## VNiSe4 [Cm]
r2SCAN+SOC results
magnetocrystalline anisotropy coefficient: 0.20 MJ/m³
magnetic anisotropy energy (MAE): 0.15 meV per magnetic atom

## Cu2CdSiTeSe3 [Cm]
r²SCAN results
root mean square displacement (RMSD) of Se along the crystallographic a axis at 298 K: 0.104 Å
RMS atomic displacement (Se, b axis, 298 K): 0.103 Å
root-mean-square displacement of selenium along the c axis at 298 K: 0.100 Å

## amorphous Al2O3, Bi on Al's site
HSE results
remark: this method failed its lab check; a learned potential made the glass
σ[ε(+2/+1)] over sites, level referenced to the VBM: 0.63 eV
σ[ε(+2/0)] over sites, level referenced to the VBM: 0.60 eV

## Ga3V5 [I4/mcm]
r²SCAN results
energy span of the magnon dispersion: 477 meV
highest magnon speed: 170 km s⁻¹

## K4RhO4 [C2/m]
r2SCAN+SOC results
magnetocrystalline anisotropy coefficient: 1.15 MJ/m³
magnetic anisotropy energy (MAE): 1.2 meV per magnetic atom

## ordered MgTe0.8Se0.2 [P3m1]
r2SCAN+rVV10 and r2SCAN results
Fröhlich α (electrons): 0.826
polaronic binding energy of a conduction electron: 30 meV
electron effective mass including polaronic renormalisation: 0.44 m_e

## AgFeSc2 [P4/mmm]
r²SCAN results
universal anisotropy index A^U: 0.18

## gamma-TaON, S_N defect, Wyckoff position 4i (0.05, 0, 0.86), at the chemical potential limit that most favours the defect
r2SCAN with HSE06 band edges results
remark: further charges may be stable
defect formation energy at mid-gap: 0.76 eV

## TaCrAgS4 [Imma]
r2SCAN+SOC results
Ta orbital magnetic moment (spin quantization axis along c): -0.053 μB
m_orb(Ta) for M ∥ b: -0.050 μB

## P63/mmc Sm(0001) on Pnnm Zr2Se(010)
r2SCAN+rVV10 results
work per unit area to separate the interface into two free surfaces: 2.43 J/m²
shortest film–substrate distance: 2.96 Å
ΔΦ (Sm relative to Zr2Se): -0.43 eV

## PdS2O8 [C2/m], holes in the valence band
HSE06+SOC results
remark: The holes are so heavy that they may hop rather than move in bands, which the calculation assumes
thermoelectric power at 300 K and a carrier density of 1e+18 cm⁻³: 748 μV/K
thermoelectric power at 300 K and a carrier density of 1e+19 cm⁻³: 550 μV/K
thermoelectric power at 300 K and a carrier density of 1e+20 cm⁻³: 354 μV/K
thermoelectric power at 300 K and a carrier density of 1e+21 cm⁻³: 174 μV/K

## Sn2Sr5Sb [I4/mcm]
r²SCAN results
⟨V_Bader⟩(Sr): 24.1 Å³
⟨V_Bader⟩(Sn): 51.5 Å³
⟨V_Bader⟩(Sb): 64.1 Å³

## Al7ZnLa2 [P4mm]
r²SCAN results
average Zn Bader charge: -1.71 e

## AlMgF6 [Fm-3m]
r²SCAN results
spin wave stiffness D: 510 meV Å²
exchange stiffness coefficient: 1.9 pJ/m

## ZrBaO3 [R-3c], Zr_i defect, at the allowed chemical potentials that minimize its formation energy
r2SCAN with HSE06 band edges results
defect formation energy at mid-gap: 0.30 eV

## CuCrHfSe4 [Imma]
r2SCAN+SOC results
magnetocrystalline anisotropy coefficient: 0.0069 MJ/m³
magnetic anisotropy energy (MAE): 0.0066 meV per magnetic atom